According to SCAN, defect chalcopyrite HgAl2S4 (on the lattice of HgGa2S4) (remark: doubtful) has a hole effective mass (harmonic mean over directions) of 1.596 mₑ.
At the PBE level, monoclinic GeSi2O6 (space group C2) (+0.75% uniaxial strain along [001]) (remark: doubtful) shows a hole effective mass (harmonic mean over directions) of 3.663 mₑ.
According to PBEsol, LiC (space group Immm) (+3% biaxial strain in the (010) plane) has a hole effective mass (harmonic mean over directions) of 1.758 mₑ, a strain energy per atom of 5.251 meV atom⁻¹ and an average in-plane stress (tensile positive) of 2.569 GPa.
At the r2SCAN+D3(BJ) level, monoclinic WMoS2Se2 (space group Pm) (+3% biaxial strain in the (001) plane) shows a hole effective mass (harmonic mean over directions) of 0.663 mₑ, a strain energy per atom of 26.34 meV atom⁻¹ and an average in-plane stress (tensile positive) of 7.153 GPa.